First-principles data

* defect complex of an oxygen vacancy and an added fluorine atom near the a-Al2O3/a-In3GaZn2O8 heterointerface, at a depth of 0.6 Å in amorphous In3GaZn2O8 from interface 2: HISS (remark: one site in one model; not checked against measurements) binding energy with respect to atomic F (positive = exothermic binding), q = +1 → +1 6.81 eV